## α-cristobalite SiO2(101) with a single-silanol density of 4.9 nm⁻², band of the Si-O stretch of OH bonded to Si (mixed with the bend of OH bonded to Si; motion of the slab's own bonds; the lower in wavenumber of 2 such; 2 modes per cell) at the reacting site after the step O-H* + MoOCl4 → O-MoOCl3* + HCl, simulation cell of 1.6 nm²
GGA-PBEsol results
remark: the product may have lower forms
mean length of the bonds involved in the stretch: 1.642 angstrom